First-principles data

ZrGe (Pnma) / PET-MAD-S 1.6 (machine-learned potential) / volume: 18.9 Å³ per atom
GaVO₄ (No. 82) / DFT-r2SCAN (remark: without LO-TO splitting) / highest zone-center phonon frequency: 990 cm⁻¹
Y3ZnAl2 (P4/mmm) / DFT-HSE06 / density of states within about 0.2 eV of the Fermi level: 0.370 states/eV per atom
YAlV2O8 (I-4) / r2SCAN+D3(BJ)-ATM / formation energy: -2.89 eV per atom
Sr2RuGa (R3m) / DFT-HSE06 / lowest optical phonon at the zone centre (negative if imaginary): 70.74 cm⁻¹
RhAl (No. 99) / mBEEF / theoretical band gap: 0.00 eV
ordered Hf₀.₅Zr₀.₅O₂ (No. 88) / DFT-r2SCAN / volume: 11.2 Å³ per atom
PbSi₃CGe₃ (No. 38), constrained to the SnSi₃CGe₃ lattice / DFT-PBEsol (remark: without LO-TO splitting) / highest zone-center phonon frequency: 660 cm⁻¹
Cs₂PbF₆ (No. 164) / vdW-DF-C09 / volume: 18.3 Å³ per atom
LaIn₂BiTe₄ (No. 10), (001) biaxial strain, ε = +3.6% / DFT (LDA) / volume: 34.0 Å³ per atom
YZr₅Al₄ (No. 123) / BEEF-vdW (remark: doubtful: the average over energy may be far from the value at the Fermi level itself, and can even change the other way) / density of states within about 0.2 eV of the Fermi level: 0.967 states/eV per atom
BTeF (No. 160) / PET-MAD-S 1.6+D3(BJ) (machine-learned potential) / lowest optical phonon at the zone centre (negative if imaginary): 192.9 cm⁻¹ / mean lattice thermal conductivity at 300 K: 13.26 W/(m K) / lattice thermal conductivity across the c axis at 300 K: 18.62 W/(m K) / lattice thermal conductivity along the c axis at 300 K: 2.520 W/(m K) / mean lattice thermal conductivity at 300 K with a single isotope of each element: 13.75 W/(m K)